DFT results

| formula | space group | case | method | remark | result | experiment |
|---|---|---|---|---|---|---|
| trigonal HfZrTiTe6 | P3m1, trigonal | Bi_Hf defect, substitution level 1/4 | r2SCAN+D3(BJ) | - | substitution energy 3.24 eV | - |
| Ag2CuTiS4 | I-42m | Sc substituting for Ti, 1 in 4 | SevenNet-l3i5 (machine-learned potential) | - | substitution energy 0.06 eV | - |
| cubic W | Pm-3n, cubic | (311) surface, 4.4 Å slab | PBEsol | - | work function 4.35 eV | W (bcc, Im-3m): work function = 4.5 eV (single crystal, (311) face, probe-hole field emission microscopy) |
| CsKNa2Te2 | P-3m1 | (10-10) surface, 4.6 Å film | HSE06 | - | surface energy 0.42 J/m2 | - |
| monoclinic K3NaAg2SbBi | Pm, monoclinic | - | SevenNet-l3i5 (machine-learned potential) | - | bulk modulus 14 GPa | - |
| akimotoite (MgSiO3) | R-3 | W substituting for Si, 1 in 8 | optB86b-vdW | - | calculated widest gap near the Fermi level 3.364 eV; calculated gap between filled and empty levels 0.000 eV | undoped MgSiO3 (enstatite, Pbca): band gap = 8.8 eV (300 K, normal-incidence specular reflectance) |
| orthorhombic GeS2 | Fdd2, orthorhombic | Fe_Ge defect (site 1 of 2), substitution level 1/12 | ωB97X | - | calculated widest gap near the Fermi level 6.530 eV; calculated gap between filled and empty levels 6.530 eV; net spin moment of the cell 4 μB; largest spin moment on one atom 3.797 μB | undoped GeS2 (amorphous, glass): optical gap = 3.2 eV (approximate) |
| orthorhombic Y7Pt2Se2 | Imm2, orthorhombic | (010) surface, 7.5 Å slab | HSE06 | - | density of states within about 0.2 eV of the Fermi level 0.955 states/eV per atom | - |
| Ti4AuIn3 | P4/mmm | (110) surface, 4.2 Å film | PBEsol | - | work function 4.23 eV | - |
| tetragonal CrBr2 | P4_2/mnm, tetragonal | (001) surface, 9.4 Å slab | HSE06 | - | electron affinity 4.13 eV | - |
| W2Ir5Pt | Amm2 | neutral W vacancy (site 2 of 2), 32-atom cell | r²SCAN | - | mean outward shift of the defect site's first shell of neighbours 0.006 Å; largest shift of a host atom 0.048 Å | - |
| trigonal Ti2Mo2SSe7 | P3m1, trigonal | V_Ti^{×} defect (site 2 of 2), supercell size: 36 atoms | rev-vdW-DF2 | doubtful: the cells may differ in a second way, such as a distortion that only some of them made, so their differences needn't come from the stated change | density of states within about 0.4 eV of the Fermi level 0.363 states/eV per atom | - |
| CoNiInSb | P21 | (100) surface, 19.4 Å film | HSE12s | - | density of states within about 0.2 eV of the Fermi level 0.272 states/eV per atom | - |
| orthorhombic BaCaCdAsBi | Cmc2_1, orthorhombic | (110) surface, 8.9 Å slab | LDA | - | electron affinity 2.87 eV | - |
| orthorhombic La2CuPd5Ni4 | Cmmm, orthorhombic | - | MACE-MPA-0 (machine-learned potential) | doubtful: the cell and its end members may not have kept one structure | energy of mixing from LaPd3Ni2 and LaCu3Ni2 in the P6/mmm structure -19.92 meV/atom | - |
| trigonal InCdGaF6 | P312, trigonal | H_i^{×} defect, supercell size: 27 atoms | SCAN+rVV10 | - | net spin moment of the cell 1 μB; largest spin moment on one atom 0.143 μB | - |
| tetragonal Zr2CrIr2CuAl2 | P-4m2, tetragonal | - | PBEsol+DMFT | - | largest lasting moment of a d shell in the paramagnet 2.939 μB; largest instantaneous moment of a d shell 3.306 μB | - |
| Hf3Zr3In | P63/m | Pb substituting for In, 1 in 4 | r²SCAN | - | density of states within about 0.4 eV of the Fermi level 0.943 states/eV per atom | - |
| monoclinic Sr2ScBiO6 | P2_1/c, monoclinic | - | r²SCAN | - | calculated widest gap near the Fermi level 2.657 eV; calculated gap between filled and empty levels 2.657 eV | - |
| triclinic Sn2Ge2BSi7 | P1, triclinic | short dopant–dopant distance | r2SCAN-L | - | calculated gap between filled and empty levels 0.000 eV | - |
| NbSi26C27 | F-43m | - | r2SCAN0 | doubtful | largest spin moment on one atom 0.172 μB | - |
| monoclinic BiSbSTe2 | Cm, monoclinic | two-dimensional crystal, 1-layer | optB88-vdW | doubtful: it includes the strain energy of another functional's geometry | formation energy -0.16 eV/atom | - |
| tetragonal Ru2InSn | P4/mmm, tetragonal | V_In^{×} defect, supercell size: 32 atoms | PBEsol | doubtful | density of states within about 0.4 eV of the Fermi level 0.863 states/eV per atom | - |
| V3SiGe5 | C2 | - | PET-OMat-S (machine-learned potential) | - | bulk modulus 139 GPa | - |
| tetragonal Pb5SSe4 | I4/m, tetragonal | (110) surface, 13.6 Å slab | r²SCAN | - | mean distance to the nearest neighbour 2.864 Å; distance between the film's outermost nuclei 12.15 Å; shortest distance between two atoms 2.768 Å | - |
| rhombohedral Ti4MoC5 | R-3m, rhombohedral | - | r²SCAN | - | density of states within about 0.4 eV of the Fermi level 0.244 states/eV per atom | - |
| Mn2FeGa | Fm-3m | (110) surface, 4.1 Å film | LDA | - | work function 4.46 eV | - |
| MnIr3Al2 | P-3m1 | (10-10) surface, 3.7 Å film | r2SCAN+SOC | - | density of states within about 0.2 eV of the Fermi level 0.919 states/eV per atom; largest spin moment on one atom 3.664 μB; largest orbital moment on one atom, in size 0.073 μB | - |
| monoclinic Ge5Si2 | Cm, monoclinic | As_Si defect (site 3 of 4), substitution level 1/12 | r²SCAN | - | substitution energy 0.62 eV | - |
| monoclinic YCu2O4 | C2/c, monoclinic | Cl_O defect, substitution level 1/16 | HSE06 | doubtful: the cell isn't fully relaxed | density of states within about 0.4 eV of the Fermi level 0.000 states/eV per atom; net spin moment of the cell 5 μB; largest spin moment on one atom 0.711 μB | - |
| orthorhombic Sr5Bi3O | Fmmm, orthorhombic | Sn_Bi defect (9-fold site), substitution level 1/12 | HSE06 | - | density of states within about 0.4 eV of the Fermi level 0.121 states/eV per atom | - |
| monoclinic PtPdTe4 | C2/m, monoclinic | (110) surface, 11.9 Å slab | PBEsol | - | work function 4.78 eV | - |